{"compound": "zinc-blende HfC", "space_group": "F-43m", "system": "(110) surface, 8.8 Å film", "method": "r²SCAN", "ionization potential [eV]": 3.10}
{"compound": "ZrPtSe2Te2", "system": "sheet", "method": "GGA-PBEsol", "remark": "doubtful", "ionization potential [eV]": 4.71}
{"compound": "Ga2NAs", "space_group": "P3m1", "system": "(11-20) surface, 9.0 Å film", "method": "LDA", "ionization potential [eV]": 4.81}
{"compound": "InGaSSe", "system": "point defect V_S× in a sheet, 36 atoms per supercell", "method": "GGA-PBEsol", "remark": "doubtful", "ionization potential [eV]": 5.49}
{"compound": "gallium aluminum oxide (GaAlO₃)", "space_group": "R3̄, no. 148", "system": "(0001) slab, 8.8 Å slab", "method": "GGA-PBE", "ionization potential [eV]": 6.63}
{"compound": "magnesium cadmium zinc oxide (Mg₂CdZnO₄)", "space_group": "P3m1, no. 156", "system": "(112̄0) slab, 8.4 Å slab", "method": "PBEsol+D3", "ionization potential [eV]": 5.41}
{"compound": "indium gallium phosphide (InGaP₂)", "space_group": "Pmn2₁, no. 31", "system": "(100) slab, 8.1 Å slab", "method": "GGA-PBE", "ionization potential [eV]": 5.45}
{"compound": "mercury zinc sulfide (HgZn₃S₄)", "space_group": "Cm, no. 8", "system": "(010) slab, 7.9 Å slab", "method": "HSE06@PBE", "ionization potential [eV]": 6.80}